Simulation summary

* graţianite (MnBi₂S₄), spins alternating (001) planes: DFT (PBEsol) largest on-site spin moment 4.096 Bohr magnetons, ΔE vs. FM start -13.23 meV per Mn atom
* VCl3 (C2/c), at 2 GPa: DFT-LDA largest on-site spin moment 1.881 Bohr magnetons
* hexagonal rubidium hexafluoromanganate(IV), spins ferromagnetic: HSE06 hybrid DFT largest on-site spin moment 2.890 Bohr magnetons
* SbCr₂AlO₆ (R3, rhombohedral): WC largest on-site spin moment 2.760 Bohr magnetons